Calculated properties

| formula | system | functional | remark | 0 K thermochemical threshold energy [eV] |
|---|---|---|---|---|
| the gas-phase dissociative ionization e⁻ + MgCp2(OH2) → MgCp(OH2)⁺ + Cp + 2 e⁻ | - | ωB97M-V//ωB97X-D3(BJ) | not checked against measurements | 8.35 |
| electron-impact ion-pair formation from the gas-phase Fe(CO)3–tetrahydrofuran adduct, giving Fe(CO)3⁻ and the THF radical cation with the electron scattered | thf: tetrahydrofuran | ωB97M-V//ωB97X-D3(BJ) | not checked against measurements; far from the other functionals; a ground state's spin is unsure | 8.88 |
| gas-phase dissociative electron attachment e⁻ + SiPhF3 → SiF3⁻ + Ph | - | CCSD(T)//ωB97X-D3(BJ) | not checked against measurements | 2.36 |
| the gas-phase dissociative ionization e⁻ + AlH2(NMe2) → AlH2 + NMe2⁺ (rearranged) + 2 e⁻ | - | ωB97M-V//ωB97X-D3(BJ) | not checked against measurements | 9.88 |
| gas-phase dissociative electron attachment e⁻ + Hf(SiH3)(NMe2)3 → Hf(NMe2)3⁻ + SiH3 | - | PBE0-D3(BJ)//ωB97X-D3(BJ) | not checked against measurements | 2.96 |
| gas-phase dissociative electron attachment e⁻ + MgCp(SiH3) → Mg(SiH3) + Cp⁻ | - | B2GP-PLYP-D3(BJ)//ωB97X-D3(BJ) | not checked against measurements | 1.81 |
| gas-phase dissociative ionization e⁻ + MoO2(NH2)(iPr-amd) → MoO2(iPr-amd) + NH2⁺ + 2 e⁻ | iPr-amd: N,N'-diisopropylacetamidinato | PBE0-D3(BJ)//ωB97X-D3(BJ) | not checked against measurements | 13.80 |
| hmds⁻ + SnH3 channel of dissociative electron attachment to gaseous SnH3(hmds) | hmds: bis(trimethylsilyl)amido | PBE0-D3(BJ)//ωB97X-D3(BJ) | not checked against measurements | 0.84 |
| gas-phase dissociative ionization e⁻ + MnCp(CO)(NH3) → MnCp(CO)⁺ + NH3 + 2 e⁻ | - | r²SCAN-D4//ωB97X-D3(BJ) | not checked against measurements; a ground state's spin is unsure | 7.24 |
| the gas-phase ion-pair formation e⁻ + TiH(vinyl)3 → TiH(vinyl)2⁺ + C2H3⁻ + e⁻ | - | r²SCAN-D4//ωB97X-D3(BJ) | not checked against measurements | 9.01 |
| gas-phase ion-pair formation e⁻ + Ge(Me-amd)2 → Ge(Me-amd)⁺ + Me-amd⁻ + e⁻ | Me-amd: N,N'-dimethylacetamidinato | B2GP-PLYP-D3(BJ)//ωB97X-D3(BJ) | not checked against measurements | 7.11 |
| gas-phase dissociative electron attachment e⁻ + YCl2(NHtBu) → YCl(NHtBu)⁻ + Cl | - | B2GP-PLYP-D3(BJ)//ωB97X-D3(BJ) | not checked against measurements | 4.26 |
| gas-phase dissociative ionization e⁻ + ZrCpF2 → ZrCpF + F⁺ + 2 e⁻ | - | CCSD(T)//ωB97X-D3(BJ) | not checked against measurements | 24.05 |
| the gas-phase dissociative electron attachment e⁻ + MoCl5(SH) → MoCl5 + SH⁻ | - | CCSD(T)//ωB97X-D3(BJ) | not checked against measurements; some of this molecule's thresholds have a large triples correction | -1.40 |
| gas-phase reaction e + ZrCl3(NiPr2) → ZrCl3 + NiPr2⁺ + 2e with rearrangement of the cation | - | B2GP-PLYP-D3(BJ)//ωB97X-D3(BJ) | not checked against measurements | 8.75 |
| gas-phase dissociative electron attachment e⁻ + HfH(NMe2)2 → HfH(NMe2)⁻ + NMe2 | - | CCSD(T)//ωB97X-D3(BJ) | not checked against measurements | 3.77 |
| gas-phase ion-pair formation e⁻ + Ti(SiH3)(NMe2)3 → Ti(NMe2)3⁺ + SiH3⁻ + e⁻ | - | ωB97M-V//ωB97X-D3(BJ) | not checked against measurements | 6.70 |
| gas-phase dissociative electron attachment e⁻ + CrO2H(NMe2) → CrO2H + NMe2⁻ | - | ωB97M-V//ωB97X-D3(BJ) | not checked against measurements; unsure, as CCSD(T) disagrees; the double hybrid and the other functionals disagree | 2.61 |
| gas-phase ion-pair formation e⁻ + AsMe2(NHtBu) → AsMe2⁻ + NHtBu⁺ (rearranged) + e⁻ | - | r²SCAN-D4//ωB97X-D3(BJ) | not checked against measurements | 6.94 |
| the gas-phase dissociative ionization e⁻ + Hdmap → CH3CH(CH2)OH + NMe2⁺ (rearranged) + 2 e⁻ | parent molecule: 1-dimethylamino-2-propanol | r²SCAN-D4//ωB97X-D3(BJ) | - | 9.02 |
| the gas-phase dissociative electron attachment e⁻ + Mg(OH)(Me-amd) → Mg(Me-amd)⁻ + OH | Me-amd: N,N'-dimethylacetamidinato | r²SCAN-D4//ωB97X-D3(BJ) | not checked against measurements | 4.31 |
| gas-phase dissociative electron attachment e⁻ + SiMe3(hfac) → SiMe2(hfac)⁻ + CH3 | hfac: hexafluoroacetylacetonato | PBE0-D3(BJ)//ωB97X-D3(BJ) | not checked against measurements | -0.20 |
| electron-impact ion-pair formation from the gas-phase ScCl3–tetrahydrofuran adduct, giving ScCl3⁻ and the THF radical cation with the electron scattered | thf: tetrahydrofuran | r²SCAN-D4//ωB97X-D3(BJ) | not checked against measurements | 8.73 |
| gas-phase dissociative electron attachment e⁻ + Co(CO)2(NO)(SMe2) → Co(CO)2(NO)⁻ + Me2S | - | r²SCAN-D4//ωB97X-D3(BJ) | not checked against measurements | -0.65 |